CuNiF6 (space group P-1)
functional: DFT-r2SCAN
volume: 10.8 Å³ per atom

SnGaCa (space group P3m1, #156)
functional: r2SCAN+rVV10
volume: 25.6 Å³ per atom

P2Br3Cl4 (space group R3, #146)
functional: r2SCAN+D4
volume: 31.2 Å³ per atom

NiWB2 (space group Pnma, #62)
functional: DFT-PBE
volume: 9.3 Å³ per atom

Mg4CsP3 (space group R-3m, #166)
functional: HSEsol
volume: 24.4 Å³ per atom

SbSeCl9 (space group C2/m, #12)
functional: r2SCAN+D4
volume: 29.9 Å³ per atom

FeVO5P (space group P-1, #2)
functional: r2SCAN+U
volume: 11.3 Å³ per atom

BeCoTbSi (space group Cmcm, #63)
functional: DFT-PBE
volume: 15.5 Å³ per atom